First-principles data

Within HSE06+D3, Ga2SiTe (space group I-42d) is found to have a formation energy of -0.16 eV atom⁻¹.